Computed values

Calculations on adsorbed BF + adsorbed H → adsorbed HF + adsorbed B over Ir(211) with optB88-vdW//rev-vdW-DF2 (remark: the same calculation in rev-vdW-DF2 missed its lab check) yield an activation barrier from the separately adsorbed reactants of 1.99 eV.

Calculations on the reaction (EtCp)* + O* → cyclo[C(CHCH3)CHCHCHCH]* + OH* on Co(0001) with r2SCAN+rVV10//rev-vdW-DF2 (remark: the same calculation in rev-vdW-DF2 missed its lab check) yield an activation barrier from the separately adsorbed reactants of 0.94 eV.

With rev-vdW-DF2, we obtain for the reaction Mo((CH3)3CN)2(N(CH3)2)2* + O* → Mo((CH3)3CN)2(CH3NCH2)(N(CH3)2)* + OH* on Mo(321) (remark: this method missed its lab check; only an estimate, as no saddle converged) an activation barrier from the separately adsorbed reactants of 1.05 eV.

With optB88-vdW//rev-vdW-DF2, we obtain for the reaction step from RuCl4* and BH2* to RuCl3* and BH2Cl* on the Ru(0001) facet (remark: the same calculation in rev-vdW-DF2 missed its lab check; further bonds break past the saddle) an activation barrier from the separately adsorbed reactants of 0.59 eV.

Calculations on the reaction Rh(hfac)(CO)2* + O* → Rh(CF3C(O)CC(CF3)O)(CO)2* + OH* on Rh(211) (hfac: hexafluoroacetylacetonate) with r2SCAN+rVV10//rev-vdW-DF2 (remark: the same calculation in rev-vdW-DF2 missed its lab check; the slab's lower magnetic state isn't used) yield an activation barrier from the separately adsorbed reactants of 1.94 eV.

Calculations on the reaction CH3CH(CH3)NCH* + O* → CH3CH(CH3)NC* + OH* on Ni(111) with optB88-vdW//rev-vdW-DF2 (remark: the same calculation in rev-vdW-DF2 missed its lab check) yield an activation barrier from the separately adsorbed reactants of 1.34 eV.

Calculations on the reaction AlCl2* + CoCl2* → AlCl3* + CoCl* on Al/Co-terminated CoAl(110) with r2SCAN+rVV10//rev-vdW-DF2 (remark: the same calculation in rev-vdW-DF2 missed its lab check; the energy of spin polarization is rev-vdW-DF2's; the program warned about an electronic state; may be too high, as its change with spin is borrowed; only an estimate, as no saddle converged; the slab's lower magnetic state isn't used) yield an activation barrier from the separately adsorbed reactants of 0.47 eV.

Calculations on MoO2(NH2)Cl_ads + H_ads → MoO2(NH2)_ads + HCl_ads on Mo2N(001) (β phase, Mo/N-terminated) with rev-vdW-DF2 (remark: this method missed its lab check; probably too high; only an estimate, as no saddle converged; the top lies below the separated reactants or products) yield an activation barrier from the separately adsorbed reactants of 2.37 eV.